We ran r²SCAN on monoclinic BaPbO2 (#15) and found that its electron DOS mass is 0.73 m_0, its hole DOS mass is 1.21 m_0, its r²SCAN mean hole effective mass mh* is 0.93 m_0, its smallest vertical gap to the next band up among states near the conduction band edge is 1.26 eV, its effective electron mass mn* in the direction of lowest mass is 0.41 m_0 and its maximum directional electron effective mass is 1.46 m_0.

We ran HSE06 with spin-orbit coupling where it matters, at 300 K on Ba3Sb2O8 (R-3m) and found that its m*_DOS,e (HSE06) is 0.42 m_0.

When rhombohedral La5Te4I (#166) is calculated with r2SCAN+rVV10, the magnetization M is 0.00 μ_B/atom.

We ran r²SCAN on Rh2As (Fm-3m) and found that its mass per unit volume is 10.11 g cm⁻³, its energy relative to the most stable decomposition products is -120 meV atom⁻¹, its cohesive energy Ec is 5.10 eV atom⁻¹ and its density of states at the Fermi energy is 0.34 per eV per atom.

When MgCN2 (I-42d) is calculated with r²SCAN, the V/N is 13.8 Å³/atom.

When monoclinic ZnBe2Se3 (#9) is calculated with r2SCAN+rVV10, the V/N is 18.8 Å³/atom.

When the (001) surface of LiLa(CN2)2 (P21/m) is calculated with r2SCAN+rVV10, the E_vac − E_VBM is 6.41 eV.

When trigonal PtTeSe (#156) is calculated with r2SCAN+D4, the formation energy from the elements is -0.43 eV atom⁻¹.

We ran r2SCANh on monoclinic Lu6MnIn5O18 (#8) and found that its calculated smallest direct gap is 2.76 eV, its mass per unit volume is 8.26 g cm⁻³ and its energy relative to the most stable decomposition products is 30 meV atom⁻¹.

When a (113)-oriented tetragonal Cu15CdGa4 surface (#123) is calculated with GGA-PBEsol, the electron work function is 4.66 eV.

We ran r2SCAN+rVV10 on rhombohedral Sc2GeTe (#166) and found that its mass per unit volume is 5.21 g cm⁻³, its energy relative to the most stable decomposition products is 20 meV atom⁻¹, its cohesive energy Ec is 4.95 eV atom⁻¹ and its density of states at the Fermi energy is 0.14 per eV per atom.

When CuAl24B7N32 (P1) is calculated with r²SCAN, the bulk modulus is 203 GPa.

When a (010)-oriented orthorhombic Hf3CuO surface (#63) is calculated with r2SCAN+rVV10, the electron work function is 3.78 eV.

When a (011)-oriented orthorhombic SrYCuTe3 surface (#63) is calculated with r2SCAN+rVV10, the E_surf is 0.51 J/m^2.

When a (110)-oriented cubic VFe2Be surface (#225) is calculated with r²SCAN, the E_surf is 2.49 J/m^2.

We ran r²SCAN on monoclinic Ta2S3 (#11) and found that its modulus of rigidity is 53 GPa and its Young modulus is 134 GPa.